Simulation summary

AlNb8 (Fmmm) | DFT (r2SCAN) | C11: 243 GPa | C12: 139 GPa | C13: 131 GPa | C22: 232 GPa | C23: 138 GPa | C33: 238 GPa